DFT results

CaYNiF7 (space group Pca21) by r²SCAN+U => volume 12.4 Å³ per atom